[DFT-r2SCAN] TaWZr2C4 (space group P2/m), on the lattice of TaWV2C4: electron-phonon coupling constant λ = 0.524, average distance an electron travels between collisions at 300 K = 7.454 nm
[DFT-r2SCAN] AgAl (space group Cmme, #67): electron-phonon coupling constant λ = 0.329, average distance an electron travels between collisions at 300 K = 14.16 nm
[DFT-PBEsol] MgZr3Zn2NiAl2 (space group Amm2, #38) (remark: doubtful): electron-phonon coupling constant λ = 0.357, average distance an electron travels between collisions at 300 K = 4.222 nm
[DFT-PBEsol] rock-salt hafnium carbide (space group Fm-3m, #225): electron-phonon coupling constant λ = 0.180, average distance an electron travels between collisions at 300 K = 23.11 nm